NH3 on acac-precovered Ru(0001) (2.5 acac/nm²), 1.59 nm² cell, acac: acetylacetonate by optB88-vdW//rev-vdW-DF2 (remark: the same calculation in rev-vdW-DF2 missed its lab check on clean surfaces) => adsorption energy (negative values indicate binding) -1.51 eV
pyridine adsorbed on Si(111), with one CH3 on each top Si atom, coverage 0.87 per nm², intact by rev-vdW-DF2//r2SCAN+rVV10 (remark: not checked against measurements) => E_ads (negative for stable adsorption) -0.31 eV
atomic N adsorbed on Mo(110), with half a layer of O in threefold hollows (2×1), coverage 0.89 per nm² by RPA@PBEsol//r2SCAN+rVV10 (remark: not checked against measurements) => E_ads (negative for stable adsorption) -5.66 eV
atomic O adsorbed on α-cristobalite SiO2(101) with 2.4 OSiMe3 and 2.4 OH per nm², coverage 0.61 per nm² by RPA@PBEsol//r2SCAN+rVV10 (remark: not checked against measurements; distant slab atoms move, so it may depend on the cell's size; one of several forms of this termination; at best metastable, as a reacted form is lower in r2SCAN+rVV10; a bond of the surface opens) => E_ads (negative for stable adsorption) -1.14 eV
NF3 adsorbed on fluorinated rutile TiO2(110) with 5.2 terminal and 5.2 bridging F per nm², coverage 0.87 per nm², intact by rev-vdW-DF2//r2SCAN+rVV10 (remark: not checked against measurements; depends on the slab's thickness; the surface is metastable, as it has a lower form) => E_ads (negative for stable adsorption) -0.14 eV
HfCl4 adsorbed on fluorinated α-Al2O3(0001), with 5.1 terminal F and 5.1 bridging F per nm², coverage 0.73 per nm², intact by r2SCAN+rVV10 (remark: not checked against measurements) => E_ads (negative for stable adsorption) -1.11 eV
CH2CHOH adsorbed on Cu(111) by r2SCAN+rVV10//rev-vdW-DF2 (remark: the same calculation in rev-vdW-DF2 missed its lab check) => adsorption energy (negative values indicate binding) -0.70 eV, formation energy relative to CH4(g), H2O(g) and H2(g) 2.58 eV
C2H2 on CH3C-precovered Rh(111) (4.0 CH3C/nm²), 1.01 nm² cell by RPBE//rev-vdW-DF2 (remark: the same calculation in rev-vdW-DF2 missed its lab check on clean surfaces) => adsorption energy (negative values indicate binding) -1.79 eV, change in E_ads with respect to the pristine surface (positive = less strongly bound) 0.30 eV
HfF4 on amorphous HfO2 with 6.7 OH/nm², coverage 0.84 per nm², intact by RPBE-D3//r2SCAN+rVV10 (remark: not checked against measurements; one small patch, and a learned potential made the glass) => E_ads (negative for stable adsorption) -1.97 eV
atomic H adsorbed on bare rutile SnO2(110), coverage 0.78 per nm² by RPBE-D3//r2SCAN+rVV10 (remark: not checked against measurements; a self-trapped state could be lower; the gap nearly closes, so it's sensitive to the cell and method; depends on the slab's thickness) => E_ads (negative for stable adsorption) -3.60 eV, E_ads (vs. ½ H2) -1.31 eV
PH3 adsorbed on Si0.5Ge0.5(100), with OH on each dimer's Si and H on its Ge, on alternate sides of the row, coverage 0.82 per nm², intact by rev-vdW-DF2//r2SCAN+rVV10 (remark: not checked against measurements; one random arrangement of the alloy) => E_ads (negative for stable adsorption) -0.32 eV
H2O2 on hydroxylated hexagonal La2O3(0001) at 10.0 OH nm⁻², coverage 0.83 per nm², intact by r2SCAN+rVV10 (remark: not checked against measurements; one of several forms of this termination; the surface is metastable, as it has a lower form) => E_ads (negative for stable adsorption) -1.29 eV
CF4 adsorbed on β-Si3N4(0001) with 6.0 OH and 6.0 NH per nm², coverage 0.67 per nm², intact by rev-vdW-DF2//r2SCAN+rVV10 (remark: not checked against measurements; the surface is metastable, as it has a lower form) => E_ads (negative for stable adsorption) -0.19 eV
cyclic surface species cyclo[CH(CH2CH3)CH2CH2CH2CH2] on the mixed cobalt/silicon-terminated CoSi2(110) face by optB88-vdW//rev-vdW-DF2 (remark: the same calculation in rev-vdW-DF2 missed its lab check) => adsorption energy (negative values indicate binding) -0.81 eV, formation energy with CH4(g) and H2(g) as reference states 3.85 eV
GeH4 adsorbate on a clean NiAl(110) substrate, coverage 1.08 per nm², intact by rev-vdW-DF2 (remark: the same calculation in r2SCAN+rVV10 missed its lab check; at best metastable, as a reacted form is lower in r2SCAN+rVV10) => E_ads (negative for stable adsorption) -0.19 eV
CH2NH(ads) on the mixed Mo–Si termination of tetragonal MoSi2(110) by optB88-vdW//rev-vdW-DF2 (remark: the same calculation in rev-vdW-DF2 missed its lab check) => adsorption energy (negative values indicate binding) -2.09 eV, formation energy relative to CH4(g), NH3(g) and H2(g) 0.26 eV